DFT results

HSE06 run on K2CaSnS4 (P2/m) finished: heat of formation = -1.27 eV per atom
HSE06 run on Cr₂PtAu₅ (I4/mmm) finished: heat of formation = -0.16 eV per atom
PET-MAD-S 1.6 (machine-learned potential) run on IrB₂ (Pmmn) finished: heat of formation = -0.12 eV per atom
r2SCAN+D3(BJ) run on YAuS2 (P2/m) finished: heat of formation = -1.49 eV per atom
LDA run on NaZnAs (P6̄m2) finished: heat of formation = -0.35 eV per atom
PET-OMat-S (machine-learned potential) run on Cu₂HgGeSTe₂Se (Cm) finished: heat of formation = -0.17 eV per atom
PBEsol run on TaPtAl (I4mm) finished: heat of formation = -0.68 eV per atom
OFR2 run on AgCuSn (Imm2) (remark: doubtful: it includes the strain energy of another functional's geometry) finished: heat of formation = 0.13 eV per atom
PBEsol run on MoW₂H₃ (Cmcm) finished: heat of formation = 0.00 eV per atom
PET-OMat-S+D3(BJ) (machine-learned potential) run on Rb₂HfCl₄Br₂ (I4/m) finished: heat of formation = -2.18 eV per atom
optB86b-vdW run on V₂Ni (Fmmm) finished: heat of formation = -0.15 eV per atom
r2SCAN run on ordered Sc₂Se₂.₅S₀.₅ (Pm) finished: heat of formation = -1.99 eV per atom
AM05 run on Zr₃NbAg₂ (P4/mmm) (remark: doubtful: it includes the strain energy of another functional's geometry) finished: heat of formation = -0.03 eV per atom
PET-OMat-S (machine-learned potential) run on CaSc2Rh3 (P4/mmm) finished: heat of formation = -0.78 eV per atom
HSE06 run on Ba2Zn2SiGe (P-6m2) finished: heat of formation = -0.48 eV per atom
HSE06 run on Y₂LaSi₆ (P6/mmm) (remark: doubtful: it includes the strain energy of another functional's geometry) finished: heat of formation = -0.58 eV per atom
HSE06 run on Sr₂FeNbO₆ (Fm3̄m) (remark: not the ground state) finished: heat of formation = -2.74 eV per atom
HSE06 run on K₂In₂As₂O (C2/m) finished: heat of formation = -0.81 eV per atom
OFR2 run on NiAuSn₂ (P3̄m1) finished: heat of formation = -0.24 eV per atom
PET-OMat-S (machine-learned potential) run on GaAlB2AsP3 (Pm) finished: heat of formation = -0.17 eV per atom
r2SCAN run on GaAl2P3 (C222) finished: heat of formation = -0.67 eV per atom
SevenNet-l3i5 (machine-learned potential) run on ordered Cs₀.₂₅Rb₀.₇₅Sr₀.₅Ca₀.₅As (Fmm2) finished: heat of formation = -0.81 eV per atom
PBEsol run on ordered InP₀.₆As₀.₄ (C2) finished: heat of formation = -0.20 eV per atom
PET-OMat-S (machine-learned potential) run on TiCoNiAl (Pmmm) finished: heat of formation = -0.51 eV per atom